Calculated properties

With GGA-PBEsol, we obtain for the AmOCl(101) surface (space group P4/nmm, no. 129) (13.6-Å-thick slab) a magnetization M of 2.00 μB/atom.
With LDA, we obtain for Cuᵢ⁰ in ordered Cd₀.₃₇₅Hg₀.₅Zn₀.₁₂₅S (space group Pm, no. 6) (32-atom simulation cell, with respect to the elemental phases) (remark: doubtful: it includes the strain energy of another functional's geometry) a ΔEf of 1.53 eV.
Calculations on a sheet of InGa3Se3S (space group Pm) (1 layer) with HSE06+D3 yield a cleavage energy of 0.22 J/m^2.
Calculations on Fᵢ⁰ in NaLaHf₂O₆ (space group Imm2, no. 44) (30-atom simulation cell, with respect to the elemental phases) with SevenNet-0 (machine-learned potential) yield a ΔEf of -0.96 eV.
With GGA-PBEsol, we obtain for a neutral Cu interstitial in FrLiPo (space group P4/nmm) (24-atom cell) a calculated largest gap near EF of 0.632 eV and a calculated HOMO-LUMO gap of 0.000 eV.
With HSE06, we obtain for In_Cd (site 2 of 6) in ordered Cd₀.₇₅Zn₀.₂₅S₀.₇₅Te₀.₂₅ (space group P1, no. 1) (1 out of 12) a substitutional energy of 1.27 eV.
With TASK, we obtain for a film, in (110) orientation, of VNi (~9 Å thick ({100} of the parent cubic lattice)) a calculated band gap of 0.00 eV.
Calculations on La₂Y₂Hf₃ (space group Amm2, no. 38) with MS0 yield an average DOS within approximately ±0.4 eV of the Fermi level of 1.344 states/eV per atom and a formation energy referenced to the I4/mmm phases of Y₄Hf₃ and La₄Hf₃ of 12.41 meV atom⁻¹.
With HSE06, we obtain for Oᵢ⁰ in Ti₂Rh₆B (space group Fm3̄m, no. 225) (36-atom simulation cell, with respect to the elemental phases) (remark: doubtful: it includes the strain energy of another functional's geometry) a ΔEf of 0.31 eV.
With AM05, we obtain for Sn_Fe in calcite-type FeBO₃ (1 out of 8) (remark: doubtful: the moment doesn't fit the electron count, so bands are partly filled on this k-mesh) a calculated largest gap near EF of 0.690 eV and a calculated HOMO-LUMO gap of 0.000 eV.
Calculations on the (101) surface of La4PdZn (space group P4/mcc) (9.3 Å film) with vdW-DF2 (remark: doubtful: it includes the strain energy of another functional's geometry) yield a specific surface energy of 0.58 J/m^2.
Calculations on Co substituting for Fe in KFeO2 (space group I-42d) (1 in 8) with HSE06 yield a cell length a of 5.644 Å, a unit-cell edge length c of 7.944 Å, a ⟨d⟩ from the doped site to its 4 NNs of 1.846 Å and a change in cell volume per atom of -0.724 %.